Simulation summary

LDA (VWN) gives MgRh2Si (Fm-3m) an electronic DOS in a window of about ±0.2 eV centered on the Fermi energy of 0.358 states/eV per atom and a mean Fermi velocity ⟨v_F⟩ of 4.313 10⁵ m/s. WC predicts that Ru substituting for Ag in delafossite AgInO2 (R-3m) (1 in 7) has a theoretical E_LUMO − E_HOMO of 0.000 eV. r²SCAN gives the point defect Zr_Hf in Ti3HfCN3 (#221) (site fraction 1/4) a lattice parameter a of 4.348 Å, a mean dopant-site bond length (CN = 6) of 2.192 Å and a relative change in volume per atom of 0.328 %. HSE06 predicts that the point defect Cl_O (next to 3 Lu) in La2LuScO6 (#187) (site fraction 1/24) (remark: doubtful: two programs disagree under PBEsol) has a ΔE_sub of 3.6 eV. r²SCAN predicts that the neutral point defect In_i in Ca2Pt3InAl4 (#115) (30-site supercell) has a maximum displacement of a host atom from its unrelaxed position of 2.336 Å. PBEsol predicts that AlB2-type gadolinium diboride (11-20) (film thickness 8.2 Å) has a net magnetization of 2.4 μB per atom. rev-vdW-DF2 gives PtIn5 (100) (#140) (film thickness 7.0 Å) an electronic DOS in a window of about ±0.2 eV centered on the Fermi energy of 0.508 states/eV per atom. LDA predicts that Sr2AlPbBi4 (Pmma) has an electronic DOS in a window of about ±0.4 eV centered on the Fermi energy of 0.500 states/eV per atom.